- Co2Fe (space group C2/c), -1.2% uniaxial strain along [010]: vdW-DF2 average DOS within approximately ±0.2 eV of the Fermi level 0.975 states/eV per atom, spin polarisation near the Fermi level -65.79 %, maximum site-projected spin moment 2.550 μ_B
- InNTi3 (space group Pm-3m): r2SCAN mean atomic volume 14.6 A^3/atom